{"formula": "Sc5Sb4Se", "sg": "I4/m", "case": "using the Sc5Sb4Te cell parameters", "xc": "DFT-PBEsol", "K0 [GPa]": 63}
{"formula": "In2HfC", "sg": "P6_3/mmc", "xc": "DFT-PBEsol", "K0 [GPa]": 104}
{"formula": "Au4Hf2Se5S", "sg": "Pm", "xc": "PET-OMat-S (machine-learned potential)", "K0 [GPa]": 18}
{"formula": "Ta2Mo5Co", "sg": "Pmmm", "xc": "EAM (force field)", "K0 [GPa]": 221}
{"formula": "Mg3InTe4", "sg": "Cmmm", "xc": "PET-OMat-S (machine-learned potential)", "K0 [GPa]": 44}
{"formula": "Ga2SiSe", "sg": "Aem2", "xc": "MACE-MPA-0 (machine-learned potential)", "K0 [GPa]": 50}
{"formula": "Mg3CuN", "sg": "Pm-3m", "xc": "DFT (LDA)", "K0 [GPa]": 88}
{"formula": "In5GaP4Sb2", "sg": "Pmm2", "xc": "PET-MAD-S 1.6 (machine-learned potential)", "K0 [GPa]": 58}
{"formula": "TaWNiAl5", "sg": "Pmm2", "xc": "DFT-HSE06", "K0 [GPa]": 159}
{"formula": "Al5N2As2Sb", "sg": "Cm", "xc": "PET-MAD-S 1.6 (machine-learned potential)", "K0 [GPa]": 97}
{"formula": "Cr2FeGaN", "sg": "P4/mmm", "xc": "DFT-HSE06", "remark": "doubtful", "K0 [GPa]": 119}
{"formula": "Hf4CN2", "sg": "P1", "case": "P1 order with 75% unlike pairs", "xc": "MACE-MPA-0 (machine-learned potential)", "K0 [GPa]": 240}